r2SCAN+rVV10 with HSE06 band edges gives the nickel oxide (100) (Fm-3m)/LiAlGe(110) (F-43m) heterointerface a VBO (NiO − LiAlGe) of -2.08 eV and a CBO (NiO − LiAlGe) of 2.22 eV.